Calculations on Ta2Pd5RuSi4 in I4/mmm with r²SCAN (remark: doubtful: the cell and its end members may not have kept one structure) yield an energy of mixing from TaRu3Si2 and TaPd3Si2 in the P4/mmm structure of 23.71 meV/atom.